Compound	Case	Functional	Remark	Result
hydroxylated m-HfO₂(1̄11) with 2.3 terminal and 2.3 bridging OH groups per nm²	band of the skeletal bend at CH bonded to two C and Hf (the lower in wavenumber of 2 such; 4 modes per cell) at the reacting site after the step O-H* + HfCp2Cl2 → O-Hf(C5H5)2Cl* + HCl, supercell cross-section 1.3 nm²	rev-vdW-DF2	not checked against measurements; the product may have lower forms	infrared intensity (per cell, field normal to the surface) 2.9 km/mol
amorphous In-Ga-Zn oxide (In:Ga:Zn = 4:2:3)	O atom (neighbours Zn at 1.91 Å (which has 4 O), Zn at 1.97 Å (4 O), In at 2.15 Å (5 O), In at 2.36 Å (6 O); 2.5 Å from the defect) at an O vacancy with one H 3.5 Å away (charge 0; as H on metal; the missing O was bonded to 1 In, 1 Ga and 2 Zn; the metals nearest to the vacant site are In at 1.7 Å, In at 2.2 Å, In at 2.3 Å, Zn at 2.9 Å and Ga at 3.4 Å)	r²SCAN	not checked against measurements; a learned potential made the glass; this form is never the stable one in HSE06	isotropic ¹⁷O hyperfine coupling -23.4 MHz; principal ¹⁷O hyperfine value (smallest in size) -15.4 MHz; principal ¹⁷O hyperfine value (middle in size) -15.5 MHz; principal ¹⁷O hyperfine value (largest in size) -39.4 MHz